Relaxed structures from a DFT study of interstitial B at the 30° Shockley partial in C (Fd-3m)

They can include metastable forms and reference structures, such as a clean host or a free molecule. Learned potentials proposed many of the starting structures, and made any amorphous part.

The defect in the perfect supercell (BC576, charge -2, net moment 1 μB), relaxed in r2SCAN:
577
Lattice="13.0796 -12.3316 0 13.0796 12.3316 0 0 0 10.0687" pbc="T T T"
C 14.529 -10.28 0
C 10.17 -8.739 -0.001
C 14.528 -8.739 0.001
C 11.622 -8.226 0
C 15.979 -8.222 0.002
C 7.267 -6.68 -0.001
C 11.621 -6.684 0
C 15.972 -6.681 0.005
C 8.718 -6.168 -0.001
C 13.071 -6.17 0.001
C 17.415 -6.16 0.01
C 8.718 -4.626 0
C 13.066 -4.628 0.002
C 17.362 -4.615 0.033
C 5.817 -4.11 0
C 10.168 -4.114 0
C 14.512 -4.112 0.005
C 18.774 -4.098 0.03
C 5.815 -2.569 0
C 10.169 -2.573 0.001
C 14.517 -2.57 0.003
C 18.835 -2.538 0.016
C 2.911 -2.055 -0.001
C 7.266 -2.056 0
C 11.621 -2.061 0.001
C 15.966 -2.052 0.004
C 20.294 -1.973 0.012
C 2.908 -0.514 -0.001
C 7.267 -0.515 0.001
C 11.624 -0.522 0.001
C 15.974 -0.511 0.002
C 20.309 -0.463 0.021
C 4.361 0.002 0
C 8.72 -0.003 0.001
C 13.077 -0.006 0.001
C 17.426 0.01 0.002
C 21.784 0.003 0
C 4.361 1.543 0.001
C 8.723 1.536 0.002
C 13.082 1.533 0.001
C 17.432 1.548 0.001
C 10.184 2.035 0.008
C 5.815 2.059 0.001
C 14.534 2.051 0.001
C 18.885 2.066 0.001
C 5.817 3.603 0.001
C 10.192 3.562 0.011
C 14.54 3.592 0.001
C 18.89 3.602 0
C 7.275 4.117 -0.001
C 11.645 4.092 0.006
C 15.991 4.11 0
C 20.345 4.111 -0.001
C 11.663 5.633 0.009
C 7.287 5.665 0.005
C 15.996 5.651 0
C 13.106 6.154 0.007
C 17.445 6.167 0
C 13.111 7.698 0.005
C 17.447 7.708 0
C 10.276 8.171 0.038
C 14.552 8.217 0.002
C 14.54 9.76 -0.001
C 8.807 6.064 0.059
C 8.918 7.546 0.054
C 19.612 -4.628 1.231
C 21.094 -4.136 1.195
C 21.069 -2.576 1.22
C 22.521 -2.07 1.246
C 12.349 -10.282 1.257
C 12.348 -8.74 1.258
C 16.712 -8.734 1.26
C 9.444 -8.224 1.258
C 13.8 -8.226 1.259
C 9.444 -6.683 1.258
C 13.797 -6.684 1.261
C 18.163 -6.677 1.259
C 6.542 -6.165 1.258
C 10.895 -6.17 1.259
C 15.245 -6.168 1.264
C 6.542 -4.624 1.258
C 10.893 -4.628 1.26
C 15.23 -4.625 1.273
C 7.992 -4.112 1.258
C 12.342 -4.116 1.261
C 16.666 -4.11 1.276
C 3.638 -2.568 1.258
C 7.992 -2.571 1.259
C 12.345 -2.575 1.26
C 16.686 -2.563 1.268
C 5.089 -2.054 1.258
C 9.444 -2.059 1.259
C 13.795 -2.059 1.261
C 18.136 -2.04 1.266
C 0.727 -0.518 1.257
C 5.088 -0.513 1.259
C 9.446 -0.519 1.26
C 13.801 -0.518 1.26
C 18.148 -0.499 1.266
C 22.519 -0.523 1.251
C 2.18 -0.001 1.258
C 6.54 0 1.259
C 10.901 -0.011 1.262
C 15.252 0 1.26
C 19.601 0.03 1.268
C 23.974 -0.009 1.254
C 2.179 1.54 1.258
C 6.541 1.541 1.26
C 10.906 1.524 1.264
C 15.258 1.54 1.26
C 23.975 1.535 1.256
C 19.608 1.558 1.267
C 12.359 2.043 1.262
C 3.633 2.056 1.259
C 7.996 2.051 1.261
C 16.71 2.059 1.26
C 21.067 2.058 1.259
C 8.001 3.591 1.264
C 12.366 3.583 1.263
C 16.715 3.598 1.259
C 21.071 3.597 1.258
C 5.087 4.113 1.259
C 9.472 4.07 1.282
C 13.818 4.103 1.261
C 18.167 4.115 1.259
C 9.484 5.588 1.298
C 13.826 5.644 1.262
C 18.17 5.654 1.258
C 10.938 6.137 1.276
C 6.545 6.166 1.255
C 15.274 6.163 1.261
C 10.967 7.687 1.282
C 15.276 7.705 1.26
C 12.394 8.208 1.274
C 16.723 8.221 1.259
C 12.36 9.753 1.258
C 13.81 10.273 1.257
C 13.077 -10.795 2.516
C 14.531 -10.279 2.517
C 10.17 -8.74 2.516
C 14.53 -8.738 2.518
C 11.622 -8.226 2.517
C 15.984 -8.222 2.518
C 7.267 -6.679 2.517
C 11.62 -6.685 2.518
C 15.981 -6.681 2.519
C 8.718 -6.168 2.517
C 13.07 -6.171 2.519
C 17.437 -6.165 2.519
C 8.717 -4.627 2.517
C 13.065 -4.629 2.522
C 17.43 -4.624 2.519
C 5.818 -4.11 2.517
C 10.167 -4.114 2.518
C 14.512 -4.114 2.524
C 18.896 -4.112 2.511
C 5.816 -2.568 2.517
C 10.168 -2.574 2.518
C 14.518 -2.571 2.522
C 18.886 -2.57 2.512
C 23.254 -2.58 2.511
C 2.911 -2.055 2.516
C 7.266 -2.056 2.517
C 11.62 -2.062 2.518
C 15.97 -2.054 2.522
C 20.344 -2.066 2.502
C 2.908 -0.514 2.517
C 7.266 -0.515 2.518
C 11.625 -0.525 2.518
C 15.976 -0.512 2.52
C 20.339 -0.514 2.511
C 24.704 -0.521 2.514
C 4.361 0.001 2.517
C 8.72 -0.004 2.519
C 13.077 -0.007 2.518
C 17.429 0.007 2.52
C 21.795 -0.006 2.512
C 4.361 1.543 2.518
C 8.723 1.535 2.52
C 13.083 1.532 2.519
C 17.434 1.547 2.519
C 21.795 1.538 2.515
C 10.182 2.035 2.525
C 23.249 2.05 2.515
C 5.814 2.057 2.518
C 14.535 2.051 2.518
C 18.887 2.067 2.52
C 5.815 3.598 2.519
C 10.188 3.567 2.529
C 14.541 3.591 2.518
C 18.89 3.603 2.519
C 7.272 4.108 2.52
C 11.642 4.092 2.524
C 15.992 4.11 2.517
C 20.345 4.112 2.517
C 11.652 5.634 2.526
C 7.273 5.65 2.519
C 15.998 5.651 2.517
C 8.738 6.145 2.522
C 13.103 6.156 2.522
C 17.447 6.168 2.517
C 8.732 7.693 2.506
C 13.11 7.701 2.523
C 17.449 7.709 2.516
C 10.192 8.207 2.515
C 14.553 8.218 2.521
C 14.54 9.761 2.517
C 11.628 10.268 2.513
C 13.078 12.327 2.515
C 12.35 -10.281 3.775
C 12.35 -8.74 3.775
C 16.713 -8.734 3.777
C 9.444 -8.224 3.775
C 13.802 -8.225 3.776
C 9.443 -6.683 3.775
C 13.799 -6.683 3.776
C 18.166 -6.677 3.778
C 6.542 -6.165 3.775
C 10.894 -6.17 3.776
C 15.252 -6.168 3.777
C 6.543 -4.624 3.775
C 10.891 -4.629 3.776
C 15.248 -4.627 3.777
C 19.624 -4.626 3.779
C 7.992 -4.112 3.776
C 12.339 -4.116 3.777
C 16.707 -4.112 3.777
C 21.085 -4.121 3.774
C 3.639 -2.568 3.775
C 7.992 -2.571 3.776
C 12.344 -2.575 3.777
C 16.704 -2.569 3.776
C 21.072 -2.576 3.77
C 5.09 -2.054 3.776
C 9.443 -2.059 3.776
C 13.794 -2.059 3.776
C 18.162 -2.057 3.775
C 22.527 -2.065 3.771
C 0.728 -0.517 3.774
C 5.088 -0.513 3.776
C 9.445 -0.52 3.777
C 13.8 -0.518 3.776
C 18.159 -0.512 3.774
C 22.523 -0.521 3.772
C 2.18 -0.001 3.775
C 6.54 0 3.777
C 10.901 -0.013 3.777
C 15.252 0 3.776
C 19.615 0 3.771
C 23.977 -0.007 3.773
C 2.18 1.54 3.776
C 6.541 1.542 3.778
C 10.906 1.521 3.777
C 15.257 1.54 3.776
C 19.615 1.545 3.772
C 23.976 1.536 3.774
C 12.359 2.042 3.777
C 3.633 2.056 3.776
C 7.996 2.052 3.778
C 16.709 2.06 3.775
C 21.07 2.054 3.773
C 7.998 3.593 3.78
C 12.367 3.581 3.777
C 16.715 3.599 3.775
C 21.071 3.596 3.774
C 5.088 4.112 3.778
C 9.458 4.094 3.779
C 13.818 4.102 3.776
C 18.166 4.118 3.775
C 9.456 5.642 3.776
C 13.828 5.644 3.775
C 18.17 5.656 3.775
C 6.546 6.165 3.781
C 10.918 6.153 3.777
C 15.276 6.163 3.775
C 10.915 7.698 3.774
C 15.281 7.707 3.774
C 12.373 8.214 3.774
C 16.725 8.222 3.775
C 12.36 9.757 3.773
C 13.812 10.274 3.774
C 13.078 -10.794 5.033
C 14.531 -10.278 5.034
C 10.17 -8.739 5.033
C 14.53 -8.737 5.034
C 11.622 -8.226 5.034
C 15.984 -8.221 5.035
C 7.267 -6.679 5.033
C 11.621 -6.684 5.034
C 15.979 -6.68 5.034
C 8.718 -6.168 5.034
C 13.071 -6.17 5.034
C 17.433 -6.165 5.036
C 8.717 -4.626 5.034
C 13.066 -4.629 5.032
C 17.431 -4.623 5.037
C 5.817 -4.11 5.034
C 10.167 -4.114 5.035
C 14.514 -4.114 5.03
C 18.898 -4.11 5.047
C 5.815 -2.568 5.035
C 10.168 -2.573 5.035
C 14.519 -2.571 5.031
C 18.886 -2.567 5.036
C 23.256 -2.577 5.032
C 2.912 -2.054 5.033
C 7.266 -2.056 5.035
C 11.62 -2.062 5.035
C 15.971 -2.054 5.03
C 20.344 -2.057 5.035
C 2.909 -0.513 5.034
C 7.266 -0.515 5.035
C 11.624 -0.523 5.035
C 15.976 -0.512 5.031
C 20.339 -0.509 5.029
C 24.705 -0.519 5.032
C 4.361 0.002 5.035
C 8.719 -0.003 5.036
C 13.077 -0.007 5.035
C 17.429 0.007 5.029
C 21.795 -0.003 5.031
C 4.361 1.543 5.035
C 8.723 1.536 5.036
C 13.082 1.532 5.035
C 17.434 1.547 5.03
C 21.796 1.539 5.031
C 10.183 2.036 5.029
C 5.815 2.058 5.037
C 14.534 2.051 5.034
C 18.886 2.067 5.027
C 23.249 2.051 5.032
C 5.816 3.6 5.038
C 10.188 3.565 5.029
C 14.54 3.592 5.034
C 18.89 3.604 5.029
C 7.272 4.112 5.04
C 11.642 4.094 5.03
C 15.991 4.111 5.034
C 20.345 4.112 5.032
C 11.657 5.637 5.028
C 7.274 5.654 5.044
C 15.997 5.651 5.034
C 8.742 6.148 5.034
C 13.105 6.156 5.027
C 17.446 6.168 5.034
C 8.734 7.7 5.044
C 13.114 7.702 5.024
C 17.448 7.709 5.034
C 10.196 8.211 5.032
C 14.555 8.218 5.027
C 14.542 9.761 5.032
C 11.63 10.27 5.032
C 13.079 12.328 5.033
C 9.498 5.593 6.246
C 12.35 -10.281 6.292
C 12.349 -8.739 6.292
C 16.712 -8.734 6.295
C 9.444 -8.223 6.291
C 13.801 -8.225 6.293
C 9.444 -6.682 6.292
C 13.798 -6.684 6.292
C 18.159 -6.673 6.293
C 6.542 -6.165 6.292
C 10.895 -6.17 6.293
C 15.247 -6.168 6.291
C 19.614 -6.163 6.307
C 6.542 -4.624 6.293
C 10.893 -4.628 6.293
C 15.233 -4.624 6.283
C 19.62 -4.623 6.329
C 7.992 -4.112 6.293
C 12.343 -4.115 6.292
C 16.671 -4.109 6.28
C 21.104 -4.109 6.344
C 3.638 -2.568 6.292
C 7.992 -2.57 6.293
C 12.345 -2.575 6.292
C 16.687 -2.563 6.284
C 21.066 -2.558 6.309
C 5.089 -2.054 6.293
C 9.443 -2.058 6.294
C 13.796 -2.059 6.292
C 22.526 -2.06 6.293
C 18.137 -2.04 6.283
C 0.728 -0.516 6.292
C 5.088 -0.513 6.293
C 9.445 -0.518 6.294
C 13.8 -0.518 6.292
C 18.148 -0.499 6.283
C 22.522 -0.518 6.291
C 2.181 0 6.293
C 6.54 0.001 6.294
C 10.9 -0.009 6.293
C 15.252 0 6.291
C 19.6 0.034 6.275
C 23.976 -0.005 6.292
C 2.18 1.541 6.293
C 6.541 1.543 6.295
C 10.904 1.528 6.292
C 15.257 1.54 6.292
C 23.976 1.537 6.291
C 19.607 1.56 6.279
C 12.358 2.045 6.292
C 3.633 2.056 6.294
C 7.995 2.056 6.296
C 16.71 2.059 6.29
C 21.067 2.059 6.288
C 8.001 3.599 6.296
C 12.364 3.584 6.292
C 16.715 3.598 6.291
C 21.071 3.598 6.29
C 5.086 4.115 6.297
C 9.473 4.082 6.273
C 13.816 4.103 6.291
C 18.166 4.115 6.29
C 13.823 5.645 6.29
C 18.17 5.654 6.292
C 10.936 6.139 6.273
C 15.272 6.163 6.291
C 10.976 7.694 6.263
C 15.276 7.705 6.29
C 12.399 8.211 6.271
C 16.723 8.221 6.291
C 12.364 9.757 6.288
C 13.813 10.275 6.29
C 17.42 -6.158 7.55
C 17.37 -4.613 7.527
C 14.513 -4.112 7.549
C 18.786 -4.096 7.534
C 14.517 -2.57 7.55
C 23.261 -2.585 7.543
C 18.838 -2.536 7.533
C 15.966 -2.052 7.548
C 20.291 -1.963 7.517
C 15.974 -0.511 7.549
C 20.309 -0.459 7.519
C 17.425 0.01 7.547
C 21.784 0.005 7.543
C 17.432 1.549 7.548
C 21.794 1.543 7.548
C 18.885 2.067 7.546
C 23.248 2.052 7.549
C 10.189 3.576 7.549
C 18.89 3.602 7.549
C 11.642 4.095 7.55
C 20.345 4.112 7.55
C 11.651 5.633 7.548
B 8.782 6.098 7.53
C 13.1 6.154 7.548
C 8.941 7.641 7.466
C 13.111 7.698 7.544
C 10.294 8.202 7.498
C 14.551 8.216 7.548
C 14.54 9.76 7.55
C 13.077 -10.794 7.551
C 14.53 -10.278 7.552
C 10.17 -8.738 7.55
C 14.529 -8.738 7.552
C 11.622 -8.225 7.551
C 15.981 -8.221 7.553
C 7.267 -6.68 7.551
C 11.621 -6.684 7.551
C 15.975 -6.68 7.552
C 8.718 -6.168 7.551
C 13.072 -6.17 7.551
C 8.718 -4.626 7.551
C 13.067 -4.628 7.55
C 5.817 -4.11 7.551
C 10.168 -4.114 7.552
C 5.815 -2.568 7.552
C 10.169 -2.573 7.552
C 2.91 -2.055 7.551
C 7.266 -2.055 7.552
C 11.621 -2.061 7.552
C 2.908 -0.514 7.551
C 7.267 -0.514 7.552
C 11.624 -0.521 7.552
C 24.705 -0.519 7.55
C 4.36 0.001 7.552
C 8.72 -0.002 7.553
C 13.077 -0.006 7.551
C 4.36 1.542 7.553
C 8.723 1.539 7.553
C 13.082 1.534 7.551
C 10.182 2.043 7.551
C 5.812 2.058 7.554
C 14.534 2.052 7.551
C 5.814 3.598 7.556
C 14.539 3.592 7.551
C 7.263 4.124 7.56
C 15.991 4.11 7.55
C 7.246 5.668 7.559
C 15.995 5.651 7.55
C 17.445 6.167 7.551
C 17.447 7.708 7.551
C 11.629 10.273 7.551
C 13.078 12.329 7.551
C 12.348 -10.283 8.809
C 12.348 -8.74 8.81
C 16.711 -8.732 8.812
C 9.443 -8.223 8.809
C 13.801 -8.225 8.81
C 9.444 -6.682 8.81
C 13.798 -6.683 8.811
C 18.155 -6.663 8.821
C 6.542 -6.166 8.809
C 10.895 -6.17 8.81
C 15.247 -6.167 8.812
C 19.604 -6.122 8.815
C 6.542 -4.624 8.81
C 10.893 -4.628 8.81
C 15.233 -4.623 8.811
C 19.393 -4.552 8.826
C 7.992 -4.112 8.81
C 12.343 -4.115 8.811
C 16.669 -4.105 8.812
C 20.54 -3.758 8.836
C 3.638 -2.569 8.81
C 7.992 -2.57 8.81
C 12.345 -2.574 8.811
C 16.684 -2.561 8.81
C 20.921 -2.412 8.79
C 5.089 -2.054 8.81
C 9.444 -2.058 8.811
C 13.795 -2.058 8.811
C 22.478 -2.087 8.801
C 18.128 -2.034 8.809
C 0.727 -0.518 8.809
C 5.088 -0.513 8.81
C 9.446 -0.518 8.811
C 13.8 -0.518 8.81
C 18.144 -0.498 8.809
C 22.506 -0.529 8.805
C 2.18 -0.001 8.81
C 6.54 0.001 8.811
C 10.9 -0.008 8.811
C 15.252 0 8.81
C 19.596 0.029 8.806
C 23.967 -0.011 8.807
C 2.179 1.54 8.81
C 6.542 1.543 8.812
C 10.905 1.528 8.812
C 15.257 1.54 8.81
C 23.972 1.534 8.808
C 19.606 1.556 8.808
C 12.358 2.045 8.811
C 3.632 2.057 8.811
C 7.996 2.056 8.812
C 16.709 2.059 8.809
C 21.066 2.057 8.808
C 8.003 3.598 8.812
C 12.364 3.584 8.811
C 16.714 3.598 8.809
C 21.07 3.597 8.809
C 5.084 4.12 8.813
C 9.478 4.078 8.823
C 13.816 4.103 8.81
C 18.166 4.114 8.809
C 13.823 5.644 8.81
C 18.169 5.654 8.809
C 10.941 6.132 8.821
C 15.272 6.162 8.81
C 10.973 7.68 8.806
C 15.274 7.705 8.809
C 8.521 7.827 8.796
C 12.393 8.205 8.809
C 16.722 8.221 8.809
C 12.361 9.752 8.807
C 13.811 10.272 8.809
C 9.509 5.583 8.851
C 13.076 -10.796 10.067
C 23.24 -2.604 10.064
C 24.699 -0.526 10.064
C 21.794 1.542 10.067
C 23.247 2.052 10.067
C 11.62 10.261 10.062
C 13.075 12.324 10.066
